Simulation summary

SOGGA predicts that In₂KCsO₂ in Cm, no. 8 has a hole effective mass mh* harmonically averaged over directions of 1.143 m₀.

SG4 predicts that AlAuS₂ in R3̄m, no. 166 has a hole effective mass mh* harmonically averaged over directions of 0.598 m₀, a Hill shear modulus of 29.52 GPa, a Hill Young's modulus EH of 79.58 GPa, an elastic stiffness constant C11 of 114.8 GPa and an elastic stiffness constant C12 of 39.18 GPa.

r2SCAN gives ZnCdCaTe₂Se in C2, no. 5 a hole effective mass mh* harmonically averaged over directions of 1.117 m₀.

r2SCAN+D3(BJ)-ATM gives AuAgY₂Ba₂Se₂Te₄ in Amm2, no. 38 a hole effective mass mh* harmonically averaged over directions of 0.338 m₀.

PBEsol gives Zn₂Ge₂P₃Bi in C2, no. 5 a hole effective mass mh* harmonically averaged over directions of 0.245 m₀, a Hill shear modulus of 39.45 GPa, a Hill Young's modulus EH of 99.41 GPa, a Poisson's ratio (Voigt–Reuss–Hill average) of 0.260 and a longitudinal wave velocity of the polycrystalline aggregate of 4.729 km/s.

PBEsol gives AuAgBaS₂ in Cmme, no. 67 a hole effective mass mh* harmonically averaged over directions of 0.299 m₀, a Hill shear modulus of 21.10 GPa, a Hill Young's modulus EH of 56.89 GPa, a Poisson's ratio (Voigt–Reuss–Hill average) of 0.348 and a longitudinal wave velocity of the polycrystalline aggregate of 3.456 km/s.

r2SCAN gives SnCaK₂GeS₄ in Cm, no. 8 (remark: doubtful) a hole effective mass mh* harmonically averaged over directions of 0.493 m₀.

PBEsol gives half-Heusler IrHfSb a hole effective mass mh* harmonically averaged over directions of 0.283 m₀, a Hill shear modulus of 75.49 GPa, a Hill Young's modulus EH of 197.1 GPa, an elastic stiffness constant C11 of 261.5 GPa, an elastic stiffness constant C12 of 122.9 GPa and an elastic stiffness constant C44 of 79.92 GPa.

mBEEF gives MgCrO4 in I41/amd a hole effective mass mh* harmonically averaged over directions of 3.498 m₀.

PBEsol predicts that Na₃SbS₂Se₂ in Fmm2, no. 42 has a hole effective mass mh* harmonically averaged over directions of 0.744 m₀, a Hill shear modulus of 9.80 GPa, a Hill Young's modulus EH of 25.49 GPa, a Poisson's ratio (Voigt–Reuss–Hill average) of 0.301 and a longitudinal wave velocity of the polycrystalline aggregate of 3.116 km/s.

r2SCAN gives SnCdSr₄P₂As₂ in Pm, no. 6 (remark: doubtful) a hole effective mass mh* harmonically averaged over directions of 0.342 m₀.

r2SCAN predicts that Cd₃PBr₂Cl in Pm, no. 6 has a hole effective mass mh* harmonically averaged over directions of 0.372 m₀, a Hill shear modulus of 6.25 GPa, a Hill Young's modulus EH of 16.65 GPa, a Poisson's ratio (Voigt–Reuss–Hill average) of 0.333 and a longitudinal wave velocity of the polycrystalline aggregate of 2.478 km/s.

LDA gives Zn₄MgS₅ in I4̄m2, no. 119 a hole effective mass mh* harmonically averaged over directions of 0.427 m₀.

PBEsol gives Cd6Se3STe2 in C2 a hole effective mass mh* harmonically averaged over directions of 0.135 m₀, a Hill shear modulus of 15.01 GPa, a Hill Young's modulus EH of 40.87 GPa, a highest Γ-point phonon frequency of the simulation cell of 252.8 cm^-1, a ΔH_mix relative to Cd₃Se₂Te (I4̄m2) and Cd₃S₂Te (I4̄m2) of 1.023 meV per atom and a Poisson's ratio (Voigt–Reuss–Hill average) of 0.362.

PBEsol predicts that lithium aluminum telluride in P3̄m1, no. 164 has a hole effective mass mh* harmonically averaged over directions of 0.335 m₀, a Hill shear modulus of 23.30 GPa, a Hill Young's modulus EH of 58.74 GPa, an elastic stiffness constant C11 of 91.12 GPa and an elastic stiffness constant C12 of 34.18 GPa.

r2SCAN predicts that Cd₃ZnBa₂O₆ in C2, no. 5 (remark: doubtful) has a hole effective mass mh* harmonically averaged over directions of 1.060 m₀.

PBEsol predicts that Sn₃SiO₈ in Immm, no. 71 has a hole effective mass mh* harmonically averaged over directions of 1.380 m₀, a Hill shear modulus of 90.86 GPa, a Hill Young's modulus EH of 237.4 GPa, a Poisson's ratio (Voigt–Reuss–Hill average) of 0.307 and a longitudinal wave velocity of the polycrystalline aggregate of 7.128 km/s.

PBEsol predicts that CaAu2SiSTe3 in Cm (remark: doubtful) has a hole effective mass mh* harmonically averaged over directions of 0.412 m₀.

PBEsol gives Li₂KBP₂ in I4/mmm, no. 139 a hole effective mass mh* harmonically averaged over directions of 0.471 m₀, a Hill shear modulus of 9.65 GPa, a Hill Young's modulus EH of 26.25 GPa, an elastic stiffness constant C11 of 57.31 GPa and an elastic stiffness constant C12 of 9.22 GPa.

r2SCAN+rVV10 gives Zr₃HfCl₈ in R3m, no. 160 a hole effective mass mh* harmonically averaged over directions of 0.628 m₀.

LDA predicts that GeB₂Se₄ in I422, no. 97 has a hole effective mass mh* harmonically averaged over directions of 0.352 m₀.

LDA gives Ga₄Se₃STe₂ in Cm, no. 8 a hole effective mass mh* harmonically averaged over directions of 0.366 m₀ and a ΔH_mix relative to Ga₂Se₂Te (I41md) and Ga₂S₂Te (I41md) of 0.348 meV per atom.

r2SCAN predicts that GaAl₄N₅ in R3̄m, no. 166 (remark: doubtful) has a hole effective mass mh* harmonically averaged over directions of 0.945 m₀.

r2SCAN+D3(BJ) predicts that LiRbI₂ in Cmcm, no. 63 (remark: doubtful) has a hole effective mass mh* harmonically averaged over directions of 0.884 m₀.

vdW-DF gives MgSnPb₂Se₄ in Pm, no. 6 (remark: doubtful) a hole effective mass mh* harmonically averaged over directions of 0.488 m₀.

PBEsol predicts that NbLiS₃ in R3c, no. 161 has a hole effective mass mh* harmonically averaged over directions of 0.633 m₀.

AM05 predicts that AlGa₂BN₄ in R3m, no. 160 has a hole effective mass mh* harmonically averaged over directions of 0.553 m₀.

TM predicts that ZnMgC₄N₄S₄ in I4̄, no. 82 (remark: doubtful: it relaxed to a cell whose proportions differ from the given one's by over 8%) has a hole effective mass mh* harmonically averaged over directions of 8.298 m₀.

rev-vdW-DF2 predicts that InNaP₂Se₃S₃ in P1, no. 1 has a hole effective mass mh* harmonically averaged over directions of 1.536 m₀.

PBEsol predicts that BiLaRb₂S₄ in P2/m, no. 10 has a hole effective mass mh* harmonically averaged over directions of 0.647 m₀, a Hill shear modulus of 22.91 GPa, a Hill Young's modulus EH of 57.97 GPa, a highest Γ-point phonon frequency of the simulation cell of 253.0 cm^-1, a Poisson's ratio (Voigt–Reuss–Hill average) of 0.265 and a longitudinal wave velocity of the polycrystalline aggregate of 3.925 km/s.

HSE06 gives Rb2HgBr3Cl in Cm (remark: doubtful) a hole effective mass mh* harmonically averaged over directions of 1.802 m₀.

LAK predicts that ScRbO₂ in P4/nmm, no. 129 has a hole effective mass mh* harmonically averaged over directions of 2.053 m₀.